Calculated properties

- AgCuCdSiSe4 in Pc: HSE06 calculated least direct gap 1.46 eV, calculated band gap with spin-orbit coupling 1.42 eV
- monoclinic Ag2O2Pb in #15: HSE06 calculated least direct gap 2.65 eV, calculated band gap with spin-orbit coupling 2.18 eV
- monoclinic Cu2GeS3TeZn in #8: HSE06 calculated least direct gap 1.13 eV
- tetragonal AgCuGaInTe4 in #82: HSE06 calculated least direct gap 1.11 eV
- rhombohedral HgSeTeZn in #160: HSE06+D3 calculated least direct gap 0.67 eV, calculated band gap with spin-orbit coupling 0.44 eV, density 7.08 g/cm³, energy above competing phases 80 meV/atom
- orthorhombic SbSeSi in #52: HSE06+D3 calculated least direct gap 2.16 eV, density 4.76 g/cm³, energy above competing phases 65 meV/atom
- monoclinic AsMg2P3Pb2 in #5: HSE06 calculated least direct gap 0.93 eV
- monoclinic BeGa2O4 in #11: HSE06 calculated least direct gap 4.84 eV
- monoclinic CaO4Y in #8: HSE06 calculated least direct gap 2.30 eV, calculated band gap with spin-orbit coupling 2.13 eV
- monoclinic GeO5Sc2 in #15: HSE06 calculated least direct gap 6.18 eV
- antiperovskite Li3OBr in Pm-3m: HSE06 calculated least direct gap 5.88 eV
- RbGe3As3 in Pnma: HSE06 calculated least direct gap 1.64 eV, density 4.42 g/cm³, energy above competing phases -10 meV/atom
- K14In4O13 in P21/c: HSE06 calculated least direct gap 3.35 eV
- rhombohedral O13Ti8 in #148: HSE06 calculated least direct gap 0.64 eV
- 4H-ZnS in P63mc: r²SCANh calculated least direct gap 3.41 eV, density 4.13 g/cm³, energy above competing phases -619 meV/atom; vs observed: band gap 3.85 eV (4H); ZnS (wurtzite 2H, P63mc): density 4.09 g/cm³ (X-ray density)
- monoclinic Ge2O7Sc2 in #14: HSE06 calculated least direct gap 5.81 eV, calculated band gap with spin-orbit coupling 5.74 eV